Simulation summary

Formula  Symmetry  Method  Result
Al2Te3 (aluminum telluride)  I4_1md  DFT (PBEsol)  harmonic mean of the directional hole effective masses 0.371 mₑ; G_Hill 10.43 GPa; E_VRH 26.33 GPa; elastic constant C11 49.81 GPa; elastic constant C12 11.19 GPa
C16H6Cl2N4  P2_1/c  r2SCAN+D4  electron effective mass 2.58 mₑ